PBEsol ΔSCF on r²SCAN+rVV10 geometries gives a surface Cl atom (bonded to Si, and to Hf of the adsorbate; 0.1 Å below the adsorbate-free surface's top heavy atom; one of 2 alike) beside intact adsorbed HfF4 on Si(100)-(2×1):Cl with Cl–Si–Si–Cl dimers (adsorbed at an areal density of 0.85/nm²) (remark: its lab check passed, but had no case like this; at best metastable, as a reacted form is lower) an EB(Cl 2p3/2) (adsorbate-free surface E_vac = 0, calibrated to one experimental line) of 204.91 eV.
HSE06 ΔSCF on r²SCAN+rVV10 geometries gives a Cl atom (in ClHSi; bonded to Si) of the adsorbed product of the step O-H* + O-SiHCl2* → (O)2SiHCl* + HCl (earlier: SiHCl3 binds at O-H and loses Cl as HCl) on amorphous SiO2 with 4.1 OH per nm² (coverage 0.69 per nm²) (remark: its lab check passed, but had no case like this; one small patch, and a learned potential made the glass; the surface is metastable, as it has a lower form; the product may have lower forms) an EB(Cl 2p3/2) (adsorbate-free surface E_vac = 0, calibrated to one experimental line) of 205.97 eV.
PBEsol ΔSCF on r²SCAN+rVV10 geometries predicts that a Cl atom (in C10H9ClHf; bonded to Hf, and to 3 Mo of the surface) of reacted HfCp2Cl2 (split into C10H9ClHf (on Mo), H (on Mo) and Cl (on Mo)) on bare Mo(110) (coverage 0.89 per nm²) (remark: its lab check passed, but had no case like this; other products may be lower) has a Cl 2p3/2 binding energy (referenced to the Fermi level, calibrated to one measured line) of 199.80 eV.
PBEsol ΔSCF on r²SCAN+rVV10 geometries gives a Cl atom (in ClMoO2; bonded to Mo) of reacted MoO2Cl2 (split into ClMoO2 (on O and Ru) and Cl (on Ru)) on Ru(0001), with a quarter layer of O in hcp hollows (2×2) (coverage 0.99 per nm²) (remark: its lab check passed, but had no case like this; other products may be lower) a Cl 2p3/2 binding energy (referenced to the Fermi level, calibrated to one measured line) of 198.40 eV.
r²SCAN ΔSCF on r²SCAN+rVV10 geometries predicts that a Cl atom (bonded to 2 Al and Ni of the surface) of reacted SOCl2 (split into OS (on Al and Ni) and 2 × Cl (on Al and Ni)) on bare (110) face of NiAl (adsorbed at an areal density of 1.08/nm²) (remark: its lab check passed, but had no case like this; other products may be lower) has a Cl 2p3/2 binding energy (referenced to the Fermi level, calibrated to one measured line) of 198.77 eV.
PBEsol ΔSCF on r²SCAN+rVV10 geometries predicts that a Cl atom (bonded to Ga, and to Zn of the surface) of intact adsorbed GaCl3 on bare amorphous InGaZnO4 (coverage 0.86 per nm²) (remark: its lab check passed, but had no case like this; one small patch, and a learned potential made the glass; partly dissociated, with a bond stretched by over 18%) has an EB(Cl 2p3/2) (adsorbate-free surface E_vac = 0, calibrated to one experimental line) of 204.35 eV.
PBEsol ΔSCF on r²SCAN+rVV10 geometries gives a Cl atom (in BCl2H5HfN3; bonded to B; one of 2 alike) of the adsorbed product of the step Hf-N-H* + BCl3 → Hf-N-BCl2* + HCl (earlier: HfCl4 binds at N-H and loses Cl as HCl, then NH3 replaces the grafted group's Cl with NH2, releasing HCl (three times)) on (0001) face of beta-Si3N4 bearing 6.0 NH2 and 6.0 NH species per square nanometre (adsorbed at an areal density of 0.67/nm²) (remark: its lab check passed, but had no case like this; the product may have lower forms) an EB(Cl 2p3/2) (adsorbate-free surface E_vac = 0, calibrated to one experimental line) of 202.26 eV.
PBEsol ΔSCF on r²SCAN+rVV10 geometries predicts that a Cl atom (bonded to B; accepting 2 H bonds from O; one of 3 alike) of intact adsorbed BCl3 on hydroxylated α-Al2O3(0001) slab carrying 15.3 bridging OH groups per square nanometer of surface (adsorbed at an areal density of 0.73/nm²) (remark: its lab check passed, but had no case like this; a bond of the surface opens) has an EB(Cl 2p3/2) (adsorbate-free surface E_vac = 0, calibrated to one experimental line) of 203.59 eV.
PBEsol ΔSCF on r²SCAN+rVV10 geometries predicts that a Cl atom (bonded to Mo; one of 2 alike) of intact adsorbed MoOCl4 on hydroxylated (-111) face of monoclinic-phase HfO2 bearing 2.3 terminal and 2.3 bridging OH groups per square nanometer (adsorbed at an areal density of 0.76/nm²) (remark: its lab check passed, but had no case like this; partly dissociated, with a bond stretched by over 18%; a bond of the surface opens; less sure, as electrons probably drifted into a level that the hole pulls down) has an EB(Cl 2p3/2) (adsorbate-free surface E_vac = 0, calibrated to one experimental line) of 203.60 eV.
RPBE ΔSCF on r²SCAN+rVV10 geometries gives a Cl atom (in Cl3Si; bonded to Si, and to Ti of the surface; one of 2 alike) of reacted SiCl4 (split into Cl3Si (on Ti) and Cl (on Ti)) on bare (100) face of TiN (adsorbed at an areal density of 0.86/nm²) (remark: its lab check passed, but had no case like this; other products may be lower) a Cl 2p3/2 binding energy (referenced to the Fermi level, calibrated to one measured line) of 199.71 eV.
PBEsol ΔSCF on r²SCAN+rVV10 geometries gives a Cl atom (in Cl5W; bonded to W; Cl-W 2.25 Å; one of 2 alike) of reacted WCl6 (split into Cl5W (on Ir and O) and Cl (on Ir)) on Ir(111), with a quarter layer of O in fcc hollows (2×2) (coverage 0.98 per nm²) (remark: its lab check passed, but had no case like this; other products may be lower) a Cl 2p3/2 binding energy (referenced to the Fermi level, calibrated to one measured line) of 198.13 eV.